With r²SCAN, we obtain for CuV2Te4 (C2/m) a second-highest principal plasma energy divided by the highest of 0.87, a total solar absorptance of a smooth, flat surface of 56 %, a visible light transmittance of a film 10 nm thick of 37 %, a negative of the ratio of the real to the imaginary part of the permittivity at 633 nm of 0.00, a reflectance at 633 nm of 40 % and a 633 nm reflectivity contrast between light polarizations of 6 points.
Calculations on Bi2 La4 O1 (I4/mmm) with r2SCAN+rVV10 yield a second-highest principal plasma energy divided by the highest of 1, a total solar absorptance of a smooth, flat surface of 57 %, a visible light transmittance of a film 10 nm thick of 43 %, a negative of the ratio of the real to the imaginary part of the permittivity at 633 nm of 0.00, a reflectance at 633 nm of 36 % and a 633 nm reflectivity contrast between light polarizations of 1 points.
With r²SCAN, we obtain for Al1 Co2 Mn1 (Fm-3m) a second-highest principal plasma energy divided by the highest of 1, a total solar absorptance of a smooth, flat surface of 49 %, a visible light transmittance of a film 200 nm thick of 0.00 %, a negative of the ratio of the real to the imaginary part of the permittivity at 555 nm of 0.00, a reflectance at 555 nm of 46 % and a 555 nm reflectivity contrast between light polarizations of 0 points.
Calculations on CoGa2Al6 (P-62m) with r²SCAN yield a second-highest principal plasma energy divided by the highest of 0.52, a total solar absorptance of a smooth, flat surface of 31 %, a visible light transmittance of a film 10 nm thick of 9 %, a negative of the ratio of the real to the imaginary part of the permittivity at 633 nm of 0.136, a reflectance at 633 nm of 70 % and a 633 nm reflectivity contrast between light polarizations of 8 points.
With r²SCAN, we obtain for C1 Co3 Sc1 (Pm-3m) a second-highest principal plasma energy divided by the highest of 1, a total solar absorptance of a smooth, flat surface of 53 %, a visible light transmittance of a film 200 nm thick of 0.00 %, a negative of the ratio of the real to the imaginary part of the permittivity at 555 nm of 0.00, a reflectance at 555 nm of 49 % and a 555 nm reflectivity contrast between light polarizations of 0 points.
With r2SCAN+D4, we obtain for Ge1 Sb4 Se4 (P-3m1) (remark: only rough, in a semimetal) a second-highest principal plasma energy divided by the highest of 1.
Calculations on La4 Te3 (I-43d) with r2SCAN+rVV10 yield a second-highest principal plasma energy divided by the highest of 1, a total solar absorptance of a smooth, flat surface of 43 %, a visible light transmittance of a film 10 nm thick of 65 %, a negative of the ratio of the real to the imaginary part of the permittivity at 633 nm of 1.24, a reflectance at 633 nm of 68 % and a 633 nm reflectivity contrast between light polarizations of 0 points.
Calculations on O2 Ta3 (Aem2) with r2SCAN+rVV10 (remark: only rough, in a semimetal) yield a second-highest principal plasma energy divided by the highest of 0.86.